When orthorhombic Pd<sub>2</sub>IrTe<sub>3</sub>(013) (Pnma) is calculated with r²SCAN, the surface energy is 0.51 J/m2.
We ran PBEsol on the (120) surface of Al5GeP4 (I-4) and found that its surface energy is 0.84 J/m2.